Calculated properties

amorphous InGaZnO4 of low density (5.53 g/cm³), O atom (neighbours Zn at 1.85 Å (which has 4 O), In at 2.11 Å (4 O), In at 2.15 Å (6 O); 2.87 Å from the defect) at an O vacancy (charge +1; the missing O was bonded to 2 In and 1 Ga; nearest metals In at 1.9 Å, In at 2.2 Å, Ga at 2.9 Å, Ga at 3.2 Å and Zn at 3.2 Å) by HSE06 on r²SCAN geometries (remark: a learned potential made the glass; this form is never the stable one in HSE06) → site-projected s spin magnetisation (PAW sphere) 0.007 electrons, l = 1 projected spin population in the atom's PAW augmentation sphere 0.063 electrons